DFT results

When cubic AsGa (+3% strain applied along the [001] axis) is calculated with GFN1-xTB (tight binding), the ΔE vs. the undeformed cell is 3.781 meV per atom and the tension-positive uniaxial stress is 1.746 GPa. We ran DFT (PBEsol) on GaInBP3 (space group P3m1) (remark: without LO-TO splitting) and found that its highest optical phonon frequency at Γ is 721 cm^-1. When tetragonal GeSiSn2 (space group P-4m2) is calculated with DFT (PBEsol), the stiffness matrix element C44 is 41.24 GPa, the Poisson's ratio (Voigt–Reuss–Hill average) is 0.253, the Vickers hardness (empirical model) is 4.999 GPa, the longitudinal acoustic velocity (polycrystalline average) is 4.447 km/s, the S-wave velocity of the polycrystalline material is 2.557 km/s and the Debye temperature Θ_D from the average sound velocity is 279.4 K. When rhombohedral CdMgSe2 (space group R-3m) is calculated with DFT (PBE), the conduction-band effective mass is 0.23 m_0.